r²SCAN predicts that cubic BaF<sub>2</sub> (Fm-3m, No. 225) (cubic fluorite, shear plane (001), shear direction [100], all other σ<sub>ij</sub> = 0) has a linear-elastic shear modulus of 26.4 GPa.
r²SCAN gives an O atom (bonded to 3 In and 1 Ga; 3.97 Å from the defect) at interstitial H (charge -1; as H on metal; nearest metals In at 1.8 Å, Zn at 2.5 Å, Ga at 2.9 Å, In at 3.1 Å and Ga at 3.1 Å) in non-crystalline InGaZnO<sub>4</sub> formed by cooling at 3 kelvin per picosecond (remark: not checked against measurements; a learned potential made the glass; usually not the lowest form at this charge; includes a lasting rearrangement of the glass; without the cell's charged background, about 0.2 eV higher per unit of positive charge; with the core hole its sign may differ) an O 1s binding energy shift in the initial-state approximation, relative to the O mean in the pristine film of -0.15 eV and an initial-state oxygen 1s core-electron binding energy minus that of the same atom without the defect of -0.19 eV.
harmonic transition-state theory on r2SCAN+rVV10//rev-vdW-DF2 gives the NbI<sub>5</sub>* → NbI<sub>4</sub>* + I* step on NbSi<sub>2</sub>(10-12) with Si termination and 5.2 I per nm² preadsorbed (slab area 1.53 × 10⁻¹⁴ cm² per cell) (remark: the same calculation in rev-vdW-DF2 missed its lab check on clean surfaces' barriers; it may split as it lands; only an estimate, as no saddle converged; may be too fast, as any rise to the separated fragments isn't counted) a 200 °C forward rate constant, log10(k/s⁻¹) of 12.2, a 300 °C forward rate constant, log10(k/s⁻¹) of 12.2 and a 400 °C forward rate constant, log10(k/s⁻¹) of 12.3.
r2SCAN-D4//ωB97X-D3(BJ) predicts that the homogeneous gas-phase protolytic reaction between SiH2I2 and CH3SH producing SiH2ISCH3 and HI (remark: the same calculation in ωB97M-V missed its lab check on activation energies; part of the path wasn't followed, so the barrier may be higher) has an activation enthalpy at 298 K relative to the separated reactants on the singlet surface of 50.1 kJ/mol.
r²SCAN predicts that Ga on Al's site in V2AlC (P63/mmc) (remark: not checked against measurements) has a solution energy of Ga relative to bulk Ga and bulk Al of 0.04 eV.
transition-state theory on r2SCAN+rVV10 with PBEsol's prefactor predicts that a lone Y ad-atom on Rh(110) (remark: this method missed its lab check on barriers; the slab's magnetism may be an artefact; the prefactor is assumed, and may be tenfold off) has a rate constant k<sub>ex</sub>(25 °C) per path for exchange with a surface atom of 4200 s⁻¹, a rate constant k<sub>ex</sub>(100 °C) per path for exchange with a surface atom of 210000 s⁻¹, a rate constant k<sub>ex</sub>(250 °C) per path for exchange with a surface atom of 1.8e+07 s⁻¹ and a rate constant k<sub>ex</sub>(400 °C) per path for exchange with a surface atom of 2.1e+08 s⁻¹.
r2SCAN with semicore states predicts that an In atom (bonded to 6 O at 2.09 to 2.55 Å) in amorphous ternary oxide containing indium and zinc in a mole ratio of 2 to 1 (defect-free, melt-quenched sample 6) (remark: such values missed their lab check, which had only other elements; a learned potential made the glass; the sign means little, as η is near 1) has a ¹¹⁵In NMR quadrupolar coupling parameter C_Q of -264 MHz.
HSE gives the Zr–Sc complex (Zr<sub>Hf</sub>–Sc<sub>Hf</sub>) in monoclinic HfO<sub>2</sub> (P2<sub>1</sub>/c, No. 14) (charge 0, spin 1/2, about C1 symmetry, nucleus: Sc with 7 O at 2.06 to 2.33 Å, part of the defect, 2.19 Å from the atom with the most spin) a N↑ − N↓ in the atom's Voronoi cell of -0.009 electrons, an atomic s spin population ρ<sub>s</sub> (PAW sphere) of -0.001 electrons, a p-projected spin magnetization within the atom's PAW sphere of -0.002 electrons and a d-orbital spin population in the atom's PAW sphere of -0.009 electrons.
GGA-PBEsol gives Zn-substituted rocksalt CaO (8 Zn_Ca per 16-f.u. cell) (single SQS, zero stress, space group P1, pseudocubic axes with a ≤ b ≤ c) (remark: not checked against measurements) a lattice parameter a of 4.481 Å, a b lattice parameter of 4.608 Å, a lattice parameter c of 4.685 Å, a volume per f.u. of 24.18 Å3 and a maximum lattice angle deviation from 90° of 0.5 deg.
RPBE gives Ar solute atom at the Σ3 (111) symmetric tilt grain boundary about [1-10] in fcc Cu (solute coverage of one atom per 0.66 nm²) (remark: only its sign in r2SCAN was checked against measurements) an effect of solute on work of separation, per solute atom, Rice-Wang (positive = cohesion-enhancing, negative = embrittling), without solute rearrangement to other surface sites of -5.08 eV.
rev-vdW-DF2 gives a bilayer of MoSiGeN4 (N-Si-N-Mo-N-Ge-N from the bottom) on WSi2N4 sliding from AbBcBbA BaAcAaB to AbBcBbA CbBaBbC stacking (registry given bottom first, anions in caps, strained to a shared lattice constant a) (remark: not checked against measurements) a unit-cell parameter of 2.931 Å, a change in the electrostatic potential step (top vacuum minus bottom vacuum) of -1.5 mV, a switchable 2D polarization (half the absolute change in out-of-plane dipole moment per unit area) of 0.007 pC/m and a peak interlayer shear stress (out of AbBcBbA BaAcAaB stacking) of 1198 MPa.
r2SCAN ΔSCF predicts that an In atom (with a share of the trapped electrons; neighbours O at 2.21, 2.25, 2.30, 2.31 and 2.32 Å; nearest metal Ga at 2.75 Å; 1.69 Å from the defect) at an O vacancy with one H 2.3 Å away (charge -1; as H on metal; the missing O was bonded to 1 In, 2 Ga and 1 Zn; the metals nearest to the vacant site are Ga at 1.6 Å, In at 1.7 Å, Ga at 2.5 Å, Zn at 2.6 Å and In at 3.7 Å) in amorphous In-Ga-Zn oxide (In:Ga:Zn = 1:2:1) (remark: not checked against measurements; a learned potential made the glass; metals trap two of the electrons, and in HSE06 such forms are almost never as stable as charge +1; without the cell's charged background, about 0.2 eV higher per unit of positive charge) has an In 3d BE shift vs. mean In BE of the defect-free film of -0.41 eV.
r2SCAN+rVV10 predicts that the band of the Co-C stretch of CH bonded to two C and Co (mixed with the motion of the slab's own bonds; one mode per cell) at the reacting site after the step aniline → NHPh* + H* (aniline dissociates at a bond to H) on bare (0001)-oriented Co (computational cell 0.8 nm² in area) (remark: not checked against measurements; the product may have lower forms) has an IR intensity per cell with the field normal to the surface of 0.2 km/mol.
r²SCAN gives an O vacancy in amorphous In-Sb oxide (In:Sb = 5:1) (mean over sites) (remark: a learned potential made the glass; not checked against measurements; the RPA puts such levels lower in energy; some of its traps are shallow in r2SCAN, and may ionise in a larger cell; leaves out sites that trap nothing; at some sites another trap is over 1 eV lower) a charge-state transition level (+2/0) under the CBM of -0.55 eV, an E<sub>CBM</sub> − ε(+2/0), with any energy-lowering hop made in each charge state of -0.77 eV and a +2/0 transition level below the conduction band, with both charges kept at one site of -0.40 eV.
r²SCAN predicts that one Cl atom captured by the Ti monovacancy in tetragonal Ti<sub>2</sub>CN (I4<sub>1</sub>/amd, No. 141) (Cl site with 5 Ti, 4 C, 5 N neighbours, displaced host C atoms) has a shortest Cl-Ti interatomic distance of 2.37 Å, a shortest Cl-C interatomic distance of 2.76 Å, a shortest Cl-N interatomic distance of 2.92 Å, a Cl offset from the closest perfect-lattice C position (a vacancy) of 0.27 Å and a separation between the chlorine atom and the closest vacant titanium lattice site of 1.9 Å.
PBEsol on HSE06 geometries gives the Mg–F complex (Mg<sub>Si</sub>–F<sub>C</sub>) in 4H-SiC (4H polytype, charge 0, spin 1/2, on the hexagonal site of C and the quasi-cubic site of Si, about C1 symmetry, nucleus: Si with 4 C at 1.88 to 1.89 Å, 2.92 Å from the atom with the most spin) (remark: this charge is never the stable one; the isotropic part lacks core polarization) a Fermi-contact hyperfine coupling a for silicon-29 of -33.0 MHz and an A<sub>dip</sub>(²⁹Si) (A∥ = A<sub>iso</sub> + 2A_dip) of -2.13 MHz.
r2SCAN ΔSCF on r2SCAN+rVV10 geometries gives a C atom (in C6H7N; bonded to H and 2 C; one of 5 alike) of reacted aniline (bonded to the surface, from which H2S came loose) on zb-ZnS(110) with one H<sub>2</sub>S per outermost Zn, 1/3 dissociated into SH + H (coverage 0.82 × 10¹⁴ cm⁻²) (remark: its lab check passed, but had no case like this; the surface is metastable, as it has a lower form; other products may be lower) a C 1s BE (vs. E<sub>vac</sub> of the adsorbate-free surface, one-point calibration to experiment) of 289.40 eV.
CCSD(T)//ωB97X-D3(BJ) gives the gas-phase dissociative electron attachment e⁻ + SnCl2(OiPr) → SnCl(OiPr)⁻ + Cl (remark: not checked against measurements) a thermochemical threshold at 0 K of 0.63 eV.
RPBE on rescaled r2SCAN geometries gives one Ar atom captured by the Al monovacancy in tetragonal TiAl (P4/mmm, No. 123) (remark: not checked against measurements; run without spin, though r2SCAN would give the crystal moments) a log10 of the vacancy-to-host-atom ratio at which half of the argon is trapped at 100 °C of -60.4, a log10 of the vacancy-to-host-atom ratio at which half of the argon is trapped at 400 °C of -33.8 and a log10 of the vacancy-to-host-atom ratio at which half of the argon is trapped at 800 °C of -21.5.
DD-r2SCAN gives an O-on-N antisite (O<sub>N</sub>) in sinoite (Si<sub>2</sub>N<sub>2</sub>O) (net spin moment: 0 μB for charge -1, 1 μB for charge -2, metastable defect configuration for charge -1) (remark: one charge is never the lowest (negative U); such values missed their lab check) a reorganization energy in charge state -1, from the optimized geometry of charge state -2 of 1.94 eV, a HR factor, q = -1, starting at the q = -2 geometry of 57, an effective phonon energy at charge -1, -1/-2 configuration coordinate of 31 meV, an effective phonon energy at charge -2, -1/-2 configuration coordinate of 33 meV and an emission FWHM at 0 K for hole capture in charge state -2 of 0.55 eV.
r²SCAN predicts that a Zn atom (bonded to 4 O; 3.39 Å from the defect) at an O vacancy holding one H (charge +1; as H on metal; the missing O was bonded to 1 In and 2 Zn; nearest metals Zn at 1.8 Å, In at 2.1 Å, Zn at 2.4 Å, Zn at 3.4 Å and Zn at 3.5 Å) in amorphous ternary oxide containing indium and zinc in a mole ratio of 1 to 1 (remark: not checked against measurements; a learned potential made the glass; the structure isn't a minimum in HSE06; without the cell's charged background, about 0.2 eV higher per unit of positive charge; with the core hole its sign may differ) has a Zn 1s binding energy shift in the initial-state approximation, relative to the Zn mean in the pristine film of 0.08 eV and an initial-state zinc 1s core-electron binding energy minus that of the same atom without the defect of 0.05 eV.
LAK on r2SCAN geometries gives an O atom (bonded to 1 In and 3 Zn; 3.60 Å from the defect) at an O vacancy with one H 3.5 Å away (charge -1; as H on metal; the missing O was bonded to 1 In and 3 Zn; the metals nearest to the vacant site are Zn at 1.5 Å, Zn at 2.0 Å, Zn at 2.1 Å, In at 2.1 Å and In at 3.5 Å) in amorphous ternary oxide containing indium and zinc in a mole ratio of 1 to 3 (remark: such values missed their lab check; a learned potential made the glass; it may ionize in a larger cell; metals trap two of the electrons, and in HSE06 such forms are almost never as stable as charge +1) a C_Q (e²qQ/h) of ¹⁷O of 2.12 MHz.
r²SCAN predicts that interstitial Li at the perfect screw dislocation in GaAs (F-43m) (Burgers vector 1/2⟨110⟩, line along ⟨110⟩, core structure: glide set, reconstructed with a double period, one defect per 16.0 Å of line) (remark: this method missed its lab check in Si) has a defect–dislocation interaction energy, attraction counted as positive, Fermi energy 0.14 eV above the valence band edge of 0.51 eV and a defect–dislocation interaction energy, attraction counted as positive, Fermi energy 0.79 eV above the valence band edge of 1.19 eV.
r2SCAN+rVV10 gives the reaction B(C2H5)3(g) → B(C2H5)2* + C2H5* (dissociative adsorption; B(C2H5)2 goes to the In adatom and C2H5 to the In rest atom) at an adatom and the nearest rest atom (bare In and bare In) on clean InN(0001)-(2×2) surface with In adatoms (slab model with a 1.30 nm² lateral cell) (remark: not checked against measurements; its electronic state is in doubt; the path was followed in a higher electronic state; the surface has already gained unpaired spins) a ΔE<sub>ads</sub> before reaction (negative if bound) of -0.76 eV.
PBE0-D3(BJ)/SMD//B3LYP-D4 gives aqueous Si–N cleavage of the Si(NH<sub>2</sub>)F<sub>2</sub>-N(SiH<sub>3</sub>)<sub>2</sub> cluster model of SiN_x with water as the reactant and H<sub>3</sub>PO<sub>4</sub> as the promoter (with 3 extra explicit water molecules and 1 M etchant, via an associative route) (remark: this method missed its lab check; probably overstates the barrier, as another protonated group would leave first; another of the molecules may react from a side branch more easily; ωB97M-V's Si-N barriers are far below those from measured etch rates) a largest free energy barrier at 25 °C measured from the reactants or any preceding minimum of 39.6 kJ/mol and a log10(k<sub>Eyring</sub>/s⁻¹) per bond at 25 °C with 1 mol/L etchant of 5.9.
PBEsol with a finer k-mesh on r2SCAN+rVV10 geometries predicts that a shorted capacitor of polar (Pca21) Hf0.5Zr0.5O2 (111) between Pt(111) electrodes (6 cation planes thick, ordered alloy, fcc Pt strained to fit the film, abrupt single-domain model, polarization counted from cubic fluorite, with Al in place of all the outermost cations and 1/2 O removed for each outermost cation at its top interface, polarized toward the top interface) (remark: the same calculation in HSE06 missed its lab check; an electrode reconstructed) has an electron Schottky barrier height with polarization pointing away from the interface of 2.14 eV, an n-type Schottky barrier with polarisation pointing towards the interface of 2.57 eV, a p-type SBH (polarization away from the interface) of 1.90 eV and a p-type Schottky barrier with polarisation pointing towards the interface of 1.47 eV.
r²SCAN predicts that a Zn atom (bonded to 4 O; 3.70 Å from the defect) at an O vacancy (charge +2; the missing O was bonded to 2 In and 1 Ga; nearest metals Ga at 1.8 Å, In at 2.4 Å, In at 2.6 Å, Zn at 3.2 Å and In at 3.5 Å) in amorphous indium gallium zinc oxide with an atomic ratio of In:Ga:Zn = 5:1:6 (remark: such values missed their lab check; a learned potential made the glass) has a C_Q(⁶⁷Zn) of 19.7 MHz and an asymmetry parameter η of the electric field gradient tensor of 0.80.
HISS predicts that an O vacancy with 2 N in place of 2 O beside it near the interface of amorphous SiO<sub>2</sub> on amorphous InGaZnO<sub>4</sub> (6.4 Å deep in a-InGaZnO<sub>4</sub>, measured from interface 1) (remark: one site in one model; the glass itself may hold the carrier; the defect moves or rebonds away from this site; a nearby site is lower; a lower state of another sort isn't counted; includes a wider rearrangement of the stack; an unsure charge correction; the same calculation in HSE06 missed its lab check) has an ε(+6/0) − E<sub>VBM</sub>, a-InGaZnO<sub>4</sub> of 2.64 eV and an ε(+5/0) − E<sub>VBM</sub>, a-InGaZnO<sub>4</sub> of 2.72 eV.
HSE06 on r2SCAN geometries predicts that MgZnO<sub>2</sub> in space group Pmc2₁ doped to 2.6×10²¹ cm⁻³ with In on the Mg sublattice (12.5% of sites) (non-SOC calculation, ordered alloy host at its undoped r2SCAN lattice constants, periodic neutral impurity array) (remark: not checked against measurements) has an electron–dopant scattering potential (rms matrix element × cell volume) for states 0.96 Å⁻¹ apart and 1.88 eV from the band edge of 160 eV Å³.
r2SCAN molecular dynamics predicts that the recoil ejection of Ru from the surface of uncovered Ru(10-10) substrate (kick along the outward normal to Ru, 10 Ru-Ru bonds to the surface, 0.68 Å below the highest atom, 0.92 nm² cell at 0 K, one trajectory at 8.884 eV recoil) has a maximum force opposing ejection of the Ru atom of 3.09 eV/Å, a height gained by the ruthenium atom at the force maximum of 2.63 Å, a polar emission angle as the Ru comes clear of the surface of 1 deg, a lateral kinetic energy of the Ru atom as it clears the surface of 0.00 eV, a kinetic energy in the slab upon escape of the ruthenium atom of 0.34 eV and a maximum atomic displacement in the slab as the Ru atom clears the surface of 0.12 Å.
HSE predicts that the Hf–C complex (Hf<sub>Si</sub>–C<sub>Si</sub>) in β-Si<sub>3</sub>N<sub>4</sub> (P6<sub>3</sub>/m, No. 176) (charge -1, spin 1/2, about Cs symmetry, nucleus: Si with 4 N at 1.69 to 1.73 Å, 2.68 Å from the atom with the most spin) has a N↑ − N↓ in the atom's Voronoi cell of 0.026 electrons, an atomic s spin population ρ<sub>s</sub> (PAW sphere) of 0.010 electrons, a p-projected spin magnetization within the atom's PAW sphere of 0.016 electrons and a d-orbital spin population in the atom's PAW sphere of 0.001 electrons.
rev-vdW-DF2//r2SCAN+rVV10 gives the reaction 1/2 O2(g) → O(surface) on bare RuAl(110) following oxygen adsorption, 16.0 × 10¹⁴ cm⁻² O added (periodic surface cell, 1.00 nm² in area) (remark: r2SCAN+rVV10 missed its lab check; a rebuilt layer, which a real surface needn't reach; r2SCAN+rVV10's magnetism here may be an artefact) a mean reaction energy between 12.0 nm⁻² and this coverage of -4.37 eV.